Relaxed structures from a DFT study of GaSb (F-43m); in tension along [210]

They can include metastable forms, forms that only their symmetry keeps from distorting, and reference structures, such as a clean host or a free molecule. Many lattices were held, and may come from another functional.

The crystal (GaSb), relaxed in r2SCAN with its tensile strain held at 1% and its other strains free:
{"group": "C2", "cell": {"a": 6.136, "b": 6.111, "c": 4.343, "beta": 134.55}, "sites": [["Ga", "2a", 0, 0.0004, 0], ["Sb", "2b", 0, 0.7496, 0.5]]}

The crystal (GaSb), relaxed in r2SCAN with its tensile strain held at 2.5% and its other strains free:
{"group": "C2", "cell": {"a": 6.135, "b": 6.08, "c": 4.345, "beta": 133.83}, "sites": [["Ga", "2a", 0, 0.0013, 0], ["Sb", "2b", 0, 0.7487, 0.5]]}

The crystal (GaSb), relaxed in r2SCAN with its tensile strain held at 5% and its other strains free:
{"group": "C2", "cell": {"a": 6.145, "b": 6.022, "c": 4.351, "beta": 132.71}, "sites": [["Ga", "2b", 0, 0.0026, 0.5], ["Sb", "2a", 0, 0.7474, 0]]}

The crystal (GaSb), relaxed in r2SCAN with its tensile strain held at 7.5% and its other strains free:
{"group": "C2", "cell": {"a": 6.17, "b": 5.963, "c": 4.36, "beta": 131.67}, "sites": [["Ga", "2a", 0, 0.0038, 0], ["Sb", "2b", 0, 0.7462, 0.5]]}

The crystal (GaSb), relaxed in r2SCAN with its tensile strain held at 10% and its other strains free:
{"group": "C2", "cell": {"a": 6.204, "b": 5.905, "c": 4.366, "beta": 130.67}, "sites": [["Ga", "2a", 0, 0.0051, 0], ["Sb", "2b", 0, 0.7449, 0.5]]}

The crystal (GaSb), relaxed in r2SCAN with its tensile strain held at 12.5% and its other strains free:
{"group": "C2", "cell": {"a": 6.242, "b": 5.837, "c": 4.371, "beta": 129.69}, "sites": [["Ga", "2b", 0, 0.0064, 0.5], ["Sb", "2a", 0, 0.7436, 0]]}

The crystal (GaSb), relaxed in r2SCAN with its tensile strain held at 15% and its other strains free:
{"group": "C2", "cell": {"a": 6.299, "b": 5.766, "c": 4.377, "beta": 128.81}, "sites": [["Ga", "2a", 0, 0.008, 0], ["Sb", "2b", 0, 0.742, 0.5]]}

The crystal (GaSb), relaxed in r2SCAN with its tensile strain held at 17.5% and its other strains free:
{"group": "C2", "cell": {"a": 6.354, "b": 5.681, "c": 4.384, "beta": 127.94}, "sites": [["Ga", "2a", 0, 0.0095, 0], ["Sb", "2b", 0, 0.7405, 0.5]]}

The crystal (GaSb), relaxed in r2SCAN with its tensile strain held at 20% and its other strains free:
{"group": "C2", "cell": {"a": 6.419, "b": 5.587, "c": 4.39, "beta": 127.12}, "sites": [["Ga", "2a", 0, 0.0113, 0], ["Sb", "2b", 0, 0.7387, 0.5]]}

The crystal (GaSb), relaxed in r2SCAN with its tensile strain held at 25% and its other strains free:
{"group": "C2", "cell": {"a": 6.586, "b": 5.276, "c": 4.392, "beta": 125.69}, "sites": [["Ga", "2a", 0, 0.0184, 0], ["Sb", "2b", 0, 0.7316, 0.5]]}

The crystal (GaSb), relaxed in r2SCAN with its tensile strain held at 22.5% and its other strains free:
{"group": "C2", "cell": {"a": 6.505, "b": 5.434, "c": 4.394, "beta": 126.43}, "sites": [["Ga", "2a", 0, 0.0146, 0], ["Sb", "2b", 0, 0.7354, 0.5]]}

The crystal (GaSb), relaxed in r2SCAN with its tensile strain held at 27.5% and its other strains free:
{"group": "C2", "cell": {"a": 6.676, "b": 5.07, "c": 4.386, "beta": 124.98}, "sites": [["Ga", "2a", 0, 0.0243, 0], ["Sb", "2b", 0, 0.7257, 0.5]]}

The crystal (GaSb), relaxed in PBEsol with its tensile strain held at 1% and its other strains free:
{"group": "C2", "cell": {"a": 6.107, "b": 6.091, "c": 4.324, "beta": 134.5}, "sites": [["Ga", "2a", 0, 0.0005, 0], ["Sb", "2b", 0, 0.7495, 0.5]]}

The crystal (GaSb), relaxed in PBEsol with its tensile strain held at 2.5% and its other strains free:
{"group": "C2", "cell": {"a": 6.11, "b": 6.053, "c": 4.329, "beta": 133.82}, "sites": [["Ga", "2a", 0, 0.0013, 0], ["Sb", "2b", 0, 0.7487, 0.5]]}

The crystal (GaSb), relaxed in PBEsol with its tensile strain held at 5% and its other strains free:
{"group": "C2", "cell": {"a": 6.119, "b": 5.993, "c": 4.336, "beta": 132.7}, "sites": [["Ga", "2a", 0, 0.0027, 0], ["Sb", "2b", 0, 0.7473, 0.5]]}

The crystal (GaSb), relaxed in PBEsol with its tensile strain held at 7.5% and its other strains free:
{"group": "C2", "cell": {"a": 6.143, "b": 5.928, "c": 4.342, "beta": 131.64}, "sites": [["Ga", "2b", 0, 0.0042, 0.5], ["Sb", "2a", 0, 0.7458, 0]]}

The crystal (GaSb), relaxed in PBEsol with its tensile strain held at 10% and its other strains free:
{"group": "C2", "cell": {"a": 6.171, "b": 5.863, "c": 4.346, "beta": 130.6}, "sites": [["Ga", "2a", 0, 0.0058, 0], ["Sb", "2b", 0, 0.7442, 0.5]]}

The crystal (GaSb), relaxed in PBEsol with its tensile strain held at 12.5% and its other strains free:
{"group": "C2", "cell": {"a": 6.215, "b": 5.786, "c": 4.356, "beta": 129.67}, "sites": [["Ga", "2b", 0, 0.0073, 0.5], ["Sb", "2a", 0, 0.7427, 0]]}

The crystal (GaSb), relaxed in PBEsol with its tensile strain held at 15% and its other strains free:
{"group": "C2", "cell": {"a": 6.261, "b": 5.702, "c": 4.357, "beta": 128.71}, "sites": [["Ga", "2a", 0, 0.0094, 0], ["Sb", "2b", 0, 0.7406, 0.5]]}

The crystal (GaSb), relaxed in PBEsol with its tensile strain held at 17.5% and its other strains free:
{"group": "C2", "cell": {"a": 6.339, "b": 5.543, "c": 4.366, "beta": 127.98}, "sites": [["Ga", "2a", 0, 0.0126, 0], ["Sb", "2b", 0, 0.7374, 0.5]]}

The crystal (GaSb), relaxed in PBEsol with its tensile strain held at 20% and its other strains free:
{"group": "C2", "cell": {"a": 6.431, "b": 5.354, "c": 4.372, "beta": 127.31}, "sites": [["Ga", "2b", 0, 0.0168, 0.5], ["Sb", "2a", 0, 0.7332, 0]]}

The crystal (GaSb), relaxed in PBEsol with its tensile strain held at 22.5% and its other strains free:
{"group": "C2", "cell": {"a": 6.551, "b": 5.039, "c": 4.36, "beta": 126.74}, "sites": [["Ga", "2b", 0, 0.0263, 0.5], ["Sb", "2a", 0, 0.7237, 0]]}

The crystal (GaSb), relaxed in PBEsol with its tensile strain held at 21.25% and its other strains free:
{"group": "C2", "cell": {"a": 6.484, "b": 5.234, "c": 4.372, "beta": 127.01}, "sites": [["Ga", "2b", 0, 0.0198, 0.5], ["Sb", "2a", 0, 0.7302, 0]]}

The crystal (GaSb), relaxed in PBEsol with its tensile strain held at 18.89% and its other strains free:
{"group": "C2", "cell": {"a": 6.388, "b": 5.453, "c": 4.37, "beta": 127.59}, "sites": [["Ga", "2b", 0, 0.0146, 0.5], ["Sb", "2a", 0, 0.7354, 0]]}

The crystal (GaSb), relaxed in RPBE with its tensile strain held at 1% and its other strains free:
{"group": "C2", "cell": {"a": 6.286, "b": 6.263, "c": 4.447, "beta": 134.55}, "sites": [["Ga", "2a", 0, 0.0005, 0], ["Sb", "2b", 0, 0.7495, 0.5]]}

The crystal (GaSb), relaxed in RPBE with its tensile strain held at 2.5% and its other strains free:
{"group": "C2", "cell": {"a": 6.284, "b": 6.231, "c": 4.451, "beta": 133.84}, "sites": [["Ga", "2a", 0, 0.0012, 0], ["Sb", "2b", 0, 0.7488, 0.5]]}

The crystal (GaSb), relaxed in RPBE with its tensile strain held at 5% and its other strains free:
{"group": "C2", "cell": {"a": 6.297, "b": 6.179, "c": 4.46, "beta": 132.74}, "sites": [["Ga", "2a", 0, 0.0023, 0], ["Sb", "2b", 0, 0.7477, 0.5]]}

The crystal (GaSb), relaxed in RPBE with its tensile strain held at 7.5% and its other strains free:
{"group": "C2", "cell": {"a": 6.316, "b": 6.129, "c": 4.462, "beta": 131.64}, "sites": [["Ga", "2a", 0, 0.0036, 0], ["Sb", "2b", 0, 0.7464, 0.5]]}

The crystal (GaSb), relaxed in RPBE with its tensile strain held at 10% and its other strains free:
{"group": "C2", "cell": {"a": 6.35, "b": 6.072, "c": 4.471, "beta": 130.65}, "sites": [["Ga", "2b", 0, 0.0048, 0.5], ["Sb", "2a", 0, 0.7452, 0]]}

The crystal (GaSb), relaxed in RPBE with its tensile strain held at 12.5% and its other strains free:
{"group": "C2", "cell": {"a": 6.39, "b": 6.007, "c": 4.48, "beta": 129.69}, "sites": [["Ga", "2a", 0, 0.0058, 0], ["Sb", "2b", 0, 0.7442, 0.5]]}

The crystal (GaSb), relaxed in RPBE with its tensile strain held at 15% and its other strains free:
{"group": "C2", "cell": {"a": 6.434, "b": 5.946, "c": 4.485, "beta": 128.74}, "sites": [["Ga", "2a", 0, 0.0071, 0], ["Sb", "2b", 0, 0.7429, 0.5]]}

The crystal (GaSb), relaxed in RPBE with its tensile strain held at 17.5% and its other strains free:
{"group": "C2", "cell": {"a": 6.485, "b": 5.877, "c": 4.49, "beta": 127.82}, "sites": [["Ga", "2a", 0, 0.0085, 0], ["Sb", "2b", 0, 0.7415, 0.5]]}

The crystal (GaSb), relaxed in RPBE with its tensile strain held at 20% and its other strains free:
{"group": "C2", "cell": {"a": 6.544, "b": 5.795, "c": 4.497, "beta": 126.97}, "sites": [["Ga", "2a", 0, 0.0099, 0], ["Sb", "2b", 0, 0.7401, 0.5]]}

The crystal (GaSb), relaxed in RPBE with its tensile strain held at 22.5% and its other strains free:
{"group": "C2", "cell": {"a": 6.617, "b": 5.707, "c": 4.505, "beta": 126.2}, "sites": [["Ga", "2a", 0, 0.0111, 0], ["Sb", "2b", 0, 0.7389, 0.5]]}

The crystal (GaSb), relaxed in RPBE with its tensile strain held at 27.5% and its other strains free:
{"group": "C2", "cell": {"a": 6.768, "b": 5.382, "c": 4.501, "beta": 124.63}, "sites": [["Ga", "2b", 0, 0.0183, 0.5], ["Sb", "2a", 0, 0.7317, 0]]}

The crystal (GaSb), relaxed in RPBE with its tensile strain held at 30% and its other strains free:
{"group": "C2", "cell": {"a": 6.84, "b": 5.064, "c": 4.48, "beta": 123.75}, "sites": [["Ga", "2a", 0, 0.0292, 0], ["Sb", "2b", 0, 0.7208, 0.5]]}

The crystal (GaSb), relaxed in RPBE with its tensile strain held at 25% and its other strains free:
{"group": "C2", "cell": {"a": 6.688, "b": 5.565, "c": 4.504, "beta": 125.39}, "sites": [["Ga", "2b", 0, 0.0142, 0.5], ["Sb", "2a", 0, 0.7358, 0]]}
